First-principles data

Ni2O3 (nickel(III) oxide) in R-3c, (0001) face, slab: large / learned potential, on a structure that it relaxed and DFT didn't / E_ads of COOH (MLIP energy and geometry, no DFT relaxation): -2.30 eV / E_ads of HCOO (MLIP energy and geometry, no DFT relaxation): 0.39 eV / adsorption energy of COOH relative to that of HCOO from a machine-learned interatomic potential (geometry optimized with the potential, not with DFT): -2.685 eV